Mg2Pt (I4/mcm) / r2SCAN / mean atomic volume: 18.8 Å^3/atom
Pb2Tl2Se3 (C2/m) / r2SCAN+rVV10 / mean atomic volume: 30.4 Å^3/atom